Calculated properties

formula	symmetry	system	functional	volume [Å^3/atom]
cubic Sr3AsBi	#221	-	DFT (PBEsol)	39
tetragonal TiNb3Ir8	#115	-	MACE-MPA-0 (machine-learned potential)	16
tetragonal ordered Ta0.5Nb0.5S4	#89	-	DFT (PBE)	19
tetragonal MnFePtNi	#99	-	DFT (PBEsol)	13
rhombohedral In4P2NSb	#160	(0001) biaxial strain, ε = +1%	DFT (PBEsol)	25
orthorhombic TaNbO5	#26	(010) biaxial strain, ε = -1.2%	PET-MAD-S 1.6 (machine-learned potential)	18
orthorhombic Nb2CSi	#59	at a pressure of 16 GPa	PET-OMAD-S (machine-learned potential)	13
YPtBi	F-43m	-	DFT (PBEsol)	25